Within EAM (force field), the (111) surface of Au (Im-3m) (8.4 Å film) is found to have a surface energy γ of 1.0 J/m². As measured, Au (fcc, Fm-3m) has a mean surface energy of 1.4 J/m².

The (100) surface plane of orthorhombic intermetallic PtNi₃Al₄ (Cmmm, #65) (14.6 Å slab) was studied in PET-OMat-S (machine-learned potential), where its surface energy γ equals 2.0 J/m².

Within DFT-LDA, the (100) surface plane of B31 nickel monosilicide (10.4 Å slab) (remark: doubtful: it includes the strain energy of another functional's geometry) is found to have a surface energy γ of 2.6 J/m².

Within GGA-PBE, the (001) surface plane of rutile vanadium(IV) oxide (P4₂/mnm, #136) (7.1 Å slab) is found to have a surface energy γ of 1.3 J/m².

Within r2SCAN meta-GGA, the (100) surface plane of orthorhombic C1 Cs1 N1 S1 (Pnma, #62) (4.1 Å slab) is found to have a surface energy γ of 0.1 J/m².

Within GGA-PBEsol, the (001) surface plane of face-centered cubic titanium (12.2 Å slab) is found to have a surface energy γ of 1.8 J/m². As measured, Ti (P63/mmc) has a mean surface energy of 1.7 J/m².

The (10-10) surface plane of hexagonal zirconium(III) nitride (P6₃/mmc, #194) (8.2 Å slab) was studied in GGA-PBEsol, where its surface energy γ equals 2.4 J/m².

The (100) surface of Al2SeS (Pmn21) (5.6 Å film) was studied in DFT-LDA (remark: doubtful: it includes the strain energy of another functional's geometry), where its surface energy γ equals 0.8 J/m².

Within GGA-PBEsol, the (11-20) surface plane of trigonal TaWN₂ (tantalum tungsten nitride) (P3m1, #156) (6.1 Å slab) is found to have a surface energy γ of 1.5 J/m².

The (100) surface plane of orthorhombic TiWO₅ (titanium tungsten oxide) (Pmn2₁, #31) (9.4 Å slab) was studied in GGA-PBEsol, where its surface energy γ equals 0.8 J/m².

The (110) surface of InAlN2 (I-42d) (5.0 Å film) was studied in DFT-LDA (remark: doubtful: it includes the strain energy of another functional's geometry), where its surface energy γ equals 2.1 J/m².

Within GGA-PBE, the (010) surface plane of orthorhombic HfZrC₂ (hafnium zirconium carbide) (Pmmn, #59) (4.6 Å slab) (remark: doubtful: it includes the strain energy of another functional's geometry) is found to have a surface energy γ of 1.7 J/m².

The (110) surface plane of tetragonal C1 Hf2 N1 (P4/mmm, #123) (9.1 Å slab) was studied in DFT-LDA (remark: doubtful: it includes the strain energy of another functional's geometry), where its surface energy γ equals 1.9 J/m².

The (11-20) surface of GaAlN2 (P3m1) (9.4 Å film) was studied in GGA-PBE (remark: doubtful: the cell isn't fully relaxed), where its surface energy γ equals 1.9 J/m².

The (11-20) surface plane of hexagonal B1 C1 Mg1 (P-6m2, #187) (7.1 Å slab) was studied in GGA-PBEsol, where its surface energy γ equals 1.8 J/m².

The (100) surface plane of orthorhombic intermetallic Ag₂CuSn (Pmn2₁, #31) (9.2 Å slab) was studied in GGA-PBEsol, where its surface energy γ equals 0.8 J/m².

The (110) surface of ThSiO4 (I41/amd) (10.1 Å film) was studied in GGA-PBEsol, where its surface energy γ equals 1.2 J/m².

Within SevenNet-l3i5 (machine-learned potential), the (11-20) surface plane of rhombohedral NaSnS₂ (sodium tin sulfide) (R-3m, #166) (3.8 Å slab) is found to have a surface energy γ of 0.2 J/m².

Within GGA-PBE, the (100) surface plane of tetragonal intermetallic YPtGa₃ (I-4m2, #119) (4.1 Å slab) (remark: doubtful: it includes the strain energy of another functional's geometry) is found to have a surface energy γ of 1.0 J/m².

Within PW91, the (11-20) surface plane of trigonal C1 Ge4 Si3 (P3m1, #156) (9.5 Å slab) (remark: doubtful: it includes the strain energy of another functional's geometry) is found to have a surface energy γ of 0.7 J/m².

Within r2SCAN meta-GGA, the (110) surface plane of alpha-tungsten monoboride (I4₁/amd, #141) (4.4 Å slab) (remark: doubtful: it includes the strain energy of another functional's geometry) is found to have a surface energy γ of 2.5 J/m².

The (100) surface plane of monoclinic As1 P1 Ta1 (C2/m, #12) (4.0 Å slab) was studied in GGA-PBEsol, where its surface energy γ equals 1.3 J/m².

Within EAM (force field), the (100) surface plane of orthorhombic intermetallic MgAl₂ (Cmcm, #63) (8.3 Å slab) is found to have a surface energy γ of 0.7 J/m².

Within GGA-PBEsol, the (100) surface plane of monoclinic aluminum orthoniobate (P2₁, #4) (4.9 Å slab) is found to have a surface energy γ of 1.1 J/m².

The (001) surface plane of ullmannite-type PdSbS (6.3 Å slab) was studied in r²SCAN+rVV10 (remark: doubtful: it includes the strain energy of another functional's geometry), where its surface energy γ equals 0.7 J/m².

Within GGA-PBE, the (100) surface plane of orthorhombic As1 P1 Ru2 (Pmn2₁, #31) (4.8 Å slab) (remark: doubtful: it includes the strain energy of another functional's geometry) is found to have a surface energy γ of 1.5 J/m².

The (11-20) surface plane of rhombohedral intermetallic RuNiAl₄ (R-3m, #166) (6.1 Å slab) was studied in PET-OMat-S (machine-learned potential), where its surface energy γ equals 1.4 J/m².

The (110) surface plane of tetragonal zircon bismuth vanadium tetraoxide (7.7 Å slab) was studied in PET-MAD-S 1.6 (machine-learned potential), where its surface energy γ equals 0.6 J/m².

The (101) surface plane of tetragonal Ge1 Pb4 Si1 (P4/mmm, #123) (4.1 Å slab) was studied in SevenNet-0 (machine-learned potential), where its surface energy γ equals 0.3 J/m².

Within EAM (force field), the (001) surface plane of orthorhombic intermetallic TiW₂ (Fmmm, #69) (20.0 Å slab) is found to have a surface energy γ of 2.8 J/m².

The (10-10) surface plane of layered hexagonal aluminium nitride (17.2 Å slab) was studied in GGA-PBEsol, where its surface energy γ equals 2.0 J/m².

The (001) surface of Ru (Fm-3m) (9.4 Å film) was studied in EAM (force field), where its surface energy γ equals 2.9 J/m².